First-principles data

r²SCAN with semicore states predicts that an O atom (bonded to 2 In, 1 Ga and 1 Zn at 1.86 to 2.39 Å) in amorphous phase of In-Ga-Zn-O with 4:1:1 cation stoichiometry (defect-free, melt-quenched sample 7) (remark: such values missed their lab check; a learned potential made the glass) has a ¹⁷O C_Q of 3.52 MHz.
r²SCAN + Landauer transport predicts that Al at the Σ3 (112)[1-10] twin (coherent, symmetric tilt) in bcc W (sitting substitutionally on W positions, solute excess counted as 2.71 solute atoms per nm²) (remark: this method missed its lab check on pure metals' clean boundaries; may not be converged) has a solute-induced increase in specific grain boundary resistance of 0.481 fΩ m², a Sharvin-corrected specific resistance of 1.48 fΩ m², a 1 − T̄ (T̄ = mean electron transmission probability) of 55.3 % and a Landauer conductance per unit area of 0.3743 ×10¹⁵ S/m².
r²SCAN + transition-state theory with a kT/h prefactor gives V_O near the SiO2/4H-SiC interface, polar (0001) and (000-1) faces (1.2 Å into the amorphous SiO2 from interface 2, the C face, (000-1), of 4H-SiC against SiO2, total charge 0, reaction: among the atoms of Si-Si + H2, a step that breaks H-H and forms Si-H and Si-H) (remark: one path at one site in one model; a more direct path may be much lower; not checked against measurements) a log10 of the ZPE-corrected forward rate constant in s⁻¹ at 125 °C of 1.7, a log10 of the ZPE-corrected forward rate constant in s⁻¹ at 400 °C of 6.5, a decadic logarithm of the ZPVE-corrected rate constant of the reverse reaction in s⁻¹ at 125 °C of -21.8 and a decadic logarithm of the ZPVE-corrected rate constant of the reverse reaction in s⁻¹ at 400 °C of -7.4.
HSE06 on r²SCAN geometries predicts that a Ga atom (neighbours O at 1.91, 1.92, 2.11 and 2.17 Å; H at 1.54 Å; nearest metal Ga at 2.83 Å; 1.54 Å from the defect) at an O vacancy with one H 2.6 Å away (charge -1; as H on metal; the missing O was bonded to 3 Ga; the metals nearest to the vacant site are Ga at 1.4 Å, Ga at 1.6 Å, Ga at 2.2 Å, Ga at 3.4 Å and Zn at 3.4 Å) in amorphous GaZnO_x (Ga/Zn = 2/1) (remark: such values missed their lab check; a learned potential made the glass; metals trap two of the electrons; the sign means little, as η is near 1) has a ⁷¹Ga quadrupole coupling C_Q (eQV_zz/h) of -40.4 MHz and an EFG asymmetry parameter η of 1.
HSE06 ΔSCF on r²SCAN geometries gives an O atom (of a hydroxyl; neighbours Zn at 1.96 Å (which has 4 O), Zn at 2.04 Å (4 O), Zn at 2.12 Å (4 O); H at 0.979 Å; 0.98 Å from the defect) at interstitial H (charge +1; as a hydroxyl; nearest metals Zn at 2.4 Å, Zn at 2.4 Å, Zn at 2.6 Å, Ga at 2.7 Å and Zn at 2.7 Å) in amorphous GaZnO_x (Ga/Zn = 1/1) (remark: a learned potential made the glass; includes a lasting rearrangement of the glass; without the cell's charged background, about 0.2 eV higher per unit of positive charge) an oxygen 1s core-level binding energy minus its mean value in the film without defects of 1.54 eV.
DFT-r2SCAN gives carbon interstitial migration in tetragonal TiAlN2 (space group I41/amd, #141) (at the energy minimum C displaces one N atom and sits on its lattice site) (remark: not checked against measurements; by separate channels that join only at a higher energy) an energy barrier to diffusion parallel to the (001) plane uncorrected for zero-point vibrations of 1.98 eV and a zero-point-corrected activation energy for migration in the (001) plane of 1.92 eV.
RPBE//r²SCAN+rVV10 predicts that the reaction Al(C2H5)3* → Al vacancy + Al(C2H5)3(g) at a top Al atom (originally bonded to 5 F) on α-AlF3 (11-20) surface (surface area of 1.39 nm² per cell) (remark: not checked against measurements; a state may be metastable) has an energy required for desorption of the etch product of -0.15 eV.
r²SCAN+rVV10 gives the reaction Sn-O + H2O → Sn-OH + H-O of one molecule with one Sn-O bond in SnO2 in non-crystalline form (one 1.97-Å bond, selected as giving a low product energy, whose attacked Sn carries 5 O and whose leaving O carries 2 Sn set at 142° to the bond, molecule beside it prior to reaction) (remark: a learned potential made the glass; other bonds change too) a q_Bader(attacked Sn) of 2.52 e, a Bader charge of the leaving oxygen of -1.26 e, an AIM charge on the oxygen atom from the reactant molecule of -1.32 e and a Bader effective charge of the H atom that undergoes transfer of 0.68 e.
DFT-PBEsol gives the band of the bend of OH bonded to Si (mixed with the Si-O stretch of OH bonded to Si; 2 modes per cell) at the reacting site before the step O-SiMe3* + InMe3 → O-InMe2* + SiMe4 (earlier: SiMe3(NMe2) binds at O-H and loses NMe2 as HNMe2) on α-cristobalite SiO2(101) with 4.9 single silanols per nm² (1.6 nm² cell) (remark: such values missed their lab check in r2SCAN+rVV10) an intensity-weighted average harmonic wavenumber of 885 cm^-1.
r²SCAN ΔSCF on r²SCAN+rVV10 geometries gives a surface Al atom (bonded to 3 N; 2.1 Å below the adsorbate-free surface's top heavy atom) beside reacted GaMe3 (split into C2H6Ga (on Al and F) and CH3 (on Al)) on AlN(0001) slab with three F adatoms per four first-layer Al atoms (surface concentration Γ = 1.00 nm⁻²) (remark: its lab check passed, but had no case like this; the slab has an unscreened polarization field; the slab's own field lowers the top's lines by roughly 0.55 eV against the substrate's; its calibration, in a metal, may not carry over; other products may be lower) an Al 2p3/2 binding energy (referenced to the vacuum level of the adsorbate-free surface, calibrated to one measured line) of 80.68 eV.
HSE06 on r²SCAN geometries predicts that an O atom (bonded to 2 Ga and 1 Zn; 2.97 Å from the defect) at interstitial H (charge -1; as a hydroxyl; nearest metals Zn at 2.5 Å, Ga at 2.5 Å, Zn at 2.6 Å, Ga at 2.7 Å and Zn at 2.8 Å) in amorphous Ga-Zn oxide (Ga:Zn = 1:2) (remark: such values missed their lab check; a learned potential made the glass; it may ionize in a larger cell; metals trap two of the electrons, and in HSE06 such forms are almost never as stable as charge +1) has a ¹⁷O C_Q of 5.99 MHz.
rev-vdW-DF2 predicts that the reaction ScI3* + SiH3* → ScI2* + SiH3I* on Sc/Si-terminated ScSi(010) (axes c < a < b) (remark: this method puts whole depositions too far uphill; a pose with a barely broken bond is lower) has a ΔE of reaction with adsorbates at infinite separation of 1.63 eV.
RPBE predicts that cubic TaC (space group Fm-3m, #225) (under (110)[1-10] shear, all other stress components relaxed) has a τ_true(γ = 1.4%) of 4.25 GPa, a τ_true(γ = 3.5%) of 10.1 GPa and a τ_true(γ = 7%) of 18.8 GPa.
rev-vdW-DF2//r²SCAN+rVV10 predicts that NbCl5 adsorbed on bare monoclinic HfO2(-111) (coverage 0.76 per nm², reacted: split into NbCl4 (on Hf and O) and Cl (on Hf), 1 Nb-Cl bond opened) (remark: not checked against measurements; other products may be lower) has a reactive adsorption energy relative to the gas-phase molecule (negative = exothermic) of -3.03 eV.
DD-RSH-CAM predicts that Ag on Y's site in rhombohedral YOF (space group R-3m) (remark: a lower state may be missing; the carriers may be the host's own; a charge may not be stable; a further charge may be stable) has a lowest stable charge state of -4 e.
ωB97M-V/SMD//B3LYP-D4 with no outer waters gives the neutral complex [Ru(C2H3O2)2(OH)(H2O)3] in water (octahedral, doublet, ligand bound by 2 carboxyl O; ligand, in any protonation state: acetate) an IAO net charge q(Ru) of 1.32 e, a mean intrinsic atomic orbital charge per acetate ligand of -0.59 e, an average intrinsic atomic orbital (IAO) charge per coordinated water molecule of 0.12 e, a net IAO charge on coordinated hydroxide of -0.50 e, an intrinsic atomic orbital (IAO) charge of the most positive hydrogen of 0.444 e and a net spin population (α − β) on Ru of 0.87.
ωB97X-D3(BJ) gives gaseous Sc(allyl)3⁺ (doublet, cation of: tris(allyl)scandium) a zero-point vibrational energy (ZPVE) of 5.658 eV.
DFT-r2SCAN gives the recoil ejection of SF2 from the surface of monolayer of MoS2, then modified (added F: 1.4 per nm²) (kick along the outward normal to the group SF2 as a whole, which has 3 S-Mo bonds to the surface and whose S lies 1.35 Å below the highest atom, 1.40 nm² cell at 0 K) (remark: not checked against measurements) a frozen-fragment dissociation energy for loss of neutral SF2 of 2.83 eV.
harmonic transition-state theory on RPBE//rev-vdW-DF2 predicts that the reaction Rh(acac)(cod)* → Rh(CH3C(O)CHC(CH2)O)(cod)* + H* on Rh(100) (acac: acetylacetonate, cod: 1,5-cyclooctadiene) has a log10(k_1/s⁻¹), forward step, T = 200 °C of 4.7, a log10(k_1/s⁻¹), forward step, T = 300 °C of 6.0, a log10(k_1/s⁻¹), forward step, T = 400 °C of 7.0 and a log10 of the fraction of gas-phase collisions with the surface that lead to reaction at 300 °C of -13.4.
DFT-r2SCAN gives cubic TaN (space group Fm-3m, #225) (remark: not checked against measurements) a bulk Sharvin conductance per unit area in the [1-21] direction at 300 K of 1.65 ×10¹⁵ S/m².
DFT-r2SCAN predicts that an O atom (bonded to 3 Ga; 3.84 Å from the defect) at interstitial H (charge +1; as a hydroxyl; nearest metals Ga at 2.3 Å, Zn at 2.4 Å, Zn at 2.8 Å, Ga at 3.0 Å and Ga at 3.3 Å) in amorphous Ga-Zn oxide (Ga:Zn = 5:1) (remark: such values missed their lab check; a learned potential made the glass) has a ¹⁷O C_Q of 5.75 MHz and an EFG asymmetry parameter η of 0.26.
ωB97M-V//r²SCAN+rVV10 gives the reaction ZrI3* + F* → Zr vacancy + ZrFI3(g) at a top Zr atom (originally bonded to 6 F; already out on the surface, 6.4 Å from its lattice site) on fluorine-terminated m-ZrO2(-111) with a F surface density of 18.0 nm⁻² (rebuilt surface geometry, in-plane cell area 1.33 nm²) (remark: not checked against measurements; the surface has many rebuilt forms, and lower ones may exist; the surface is metastable, as it has a lower form) an energy required for desorption of the etch product of 2.43 eV.
B2GP-PLYP-D3(BJ)//ωB97X-D3(BJ) gives the gas-phase ion-pair formation e⁻ + Ti(NCO)(NMe2)3 → Ti(NCO)(NMe2)2⁻ + NMe2⁺ (rearranged) + e⁻ (remark: not checked against measurements) a 0 K thermochemical limit for the reaction of 8.83 eV.
DFT-HSE06 gives an arsenic dangling bond backed by two Ga atoms and one As atom, near an Al2O3/GaAs(001) (As-terminated) interface (1.6 Å into the GaAs from interface 2, the lower As-terminated (001) face of GaAs against Al2O3, total charge 0, reaction: As-H + H′2 → As-H′ + HH′) (remark: one path at one site in one model; an end point may not be fully relaxed; the path dips below its start; not checked against measurements) an initial-state energy relative to the isolated neutral passivated site and gas-phase H2 of 0.29 eV.
r²SCAN with half a core hole predicts that an O atom (neighbours Ga at 1.85 Å (which has 5 O), In at 2.10 Å (5 O), In at 2.15 Å (6 O), Zn at 2.38 Å (5 O)) in amorphous phase of In-Ga-Zn-O with 1:1:2 cation stoichiometry (quenched structure 5, no defects, broadening of 1 eV, energy axis shifted so the ZnO peak matches experiment) (remark: not checked against measurements; a learned potential made the glass) has an O K-edge absorption intensity at the top of peak 1 of 2 (as a cross section) of 1.30 Mb and a σ_peak (O K-edge, 2nd of 2 peaks) of 1.01 Mb.
DFT-r2SCAN predicts that V at the bcc Mo Σ5 (310)[001] symmetric tilt GB (solute coverage of one atom per 0.78 nm²) (remark: not checked against measurements) has a surface segregation energy from a substitutional site in bulk Mo, solute at its most stable site on either fracture surface (negative if bound) of -0.03 eV.
r²SCAN ΔSCF predicts that an In atom (with a share of the trapped electrons; neighbours O at 2.13, 2.20, 2.24, 2.39 and 2.42 Å; nearest metal Zn at 2.60 Å; 3.0 Å from the defect) at interstitial H (charge -1; as a hydroxyl; nearest metals Zn at 2.5 Å, Zn at 2.5 Å, Zn at 2.6 Å, Zn at 2.7 Å and In at 2.9 Å) in amorphous InZnO_x (In/Zn = 1/5) (remark: not checked against measurements; a learned potential made the glass; it may ionize in a larger cell; metals trap two of the electrons, and in HSE06 such forms are almost never as stable as charge +1; includes a lasting rearrangement of the glass; without the cell's charged background, about 0.2 eV higher per unit of positive charge) has an indium 3d core-level binding energy minus its mean value in the film without defects of -0.57 eV.
PBEsol ΔSCF on r²SCAN geometries predicts that Li on Ga's site next to S on O's site in beta-Ga2O3 (space group C2/m) (charge 0, on the Ga site with 4 O at 1.84 to 1.87 Å and the O site with 3 Ga at 1.84 to 1.94 Å, atom: S with 1 O at 1.73 Å, 2 Ga at 2.29 to 2.52 Å and 1 Li at 2.52 Å, part of the defect) (remark: such values missed their lab check, which had only other elements) has a S 2p core-level binding energy shift relative to substitutional S on the O site in charge state 0 of 1.19 eV.
CCSD(T)//ωB97X-D3(BJ) predicts that the gas-phase dissociative electron attachment e⁻ + IrCp(OH2) → IrCp⁻ + H2O (remark: not checked against measurements; a ground state's spin is unsure) has a 0 K thermochemical limit for the reaction of -0.34 eV.
HISS gives interstitial H in the HfO2/Si(001) interface region (0.1 Å into the amorphous HfO2 from interface 2, the lower (001) face of Si against HfO2, bonded to 1 O at charge +1, bonded to 1 H at charge -1, Fermi level at the VBM of Si, against H2 molecules) (remark: one site in one model; its rebonding leaves an atom further out short of a bond; not checked against measurements) a ΔE_f, charge state 0 of 0.79 eV.
ωB97M-V/SMD//B3LYP-D4 predicts that the second TS of Ge-O bond breaking in the Ge-silicate model cluster GeF3-OSi(OH)3 by HCl in aqueous solution (3 further explicit waters, etchant at 1 mol/L, its parts already together, associative path; at this point: Ge-O forms) has a WBI(Ge–O_leaving) of 0.66, an IAO charge on the central Ge atom of 1.69 e, a leaving-oxygen IAO charge of -0.98 e and a Wiberg index for the partially formed Ge-O bond of 0.10.
DFT-r2SCAN gives a lanthanum-on-zirconium substitution in zircon-type ZrSiO4 (overall spin moment 2 μB when the defect charge is +1, 1 μB when it is 0) (remark: less sure for a partly filled level; one charge would lose its carrier to a band; depends on the cell's size; such values missed their lab check) a full width at half maximum of the emission band at 0 K for electron capture at charge +1 of 0.40 eV.